{"formula": "CIN", "sg": "R3m", "xc": "DFT-LDA", "volume [Å³/atom]": 22.5}
{"formula": "titanium iridium germanide TiIrGe", "sg": "P-6m2", "xc": "hybrid DFT (HSE06)", "volume [Å³/atom]": 14.8}
{"formula": "SnGeSi4", "sg": "P3m1", "xc": "DFT-LDA", "volume [Å³/atom]": 22.4}
{"formula": "CsPbSb", "sg": "P3m1", "xc": "r2SCAN-L", "volume [Å³/atom]": 43.5}
{"formula": "Sr2Ru4Ge2AsP", "sg": "Amm2", "case": "-1% isotropic strain within the (100) plane", "xc": "HSEsol+SOC", "volume [Å³/atom]": 17.8}
{"formula": "titanium tantalum germanide Ti2TaGe6", "sg": "C222", "xc": "PET-MAD-S 1.6 (machine-learned potential)", "volume [Å³/atom]": 15.8}
{"formula": "Ag4Br3I", "sg": "I-42m", "xc": "PET-OMat-S (machine-learned potential)", "volume [Å³/atom]": 32.6}
{"formula": "famatinite InGa3As4", "xc": "DFT-LDA", "volume [Å³/atom]": 23.5}